Computed values

When a lutetium–silicon defect pair (Lu(Hf)–Si(Hf)) in monoclinic HfO₂ is calculated with r2SCAN (remark: some electrons of Lu_Hf–Si_Hf(-3) may be the host's own; some electrons of Si_Hf(-2) may be the host's own), the pairing energy for (Lu(Hf)–Si(Hf))⁻³ from Lu(Hf)⁻¹ + Si(Hf)⁻² (isolated defects minus complex) is -0.17 eV. When an aluminum–magnesium defect pair (Al(Si)–Mg(Si)) in alpha-quartz SiO₂ (P3₂21) is calculated with HSE06 (remark: Al_Si–Mg_Si(-3) may not be converged), the pairing energy for Fermi energy at the conduction band edge (isolated defects minus complex) is -2.19 eV.